| crystal | space group | theory | remark | result |
|---|---|---|---|---|
| Co12ZnAl3 | P4/mmm, No. 123 | PET-OMat-S (machine-learned potential) | - | elastic constant C44 90.36 GPa; Poisson's ratio (Hill average) 0.374 |
| AuIn3 | C2/m, No. 12 | r2SCAN | doubtful | mean Fermi velocity 10.04 10⁵ m/s |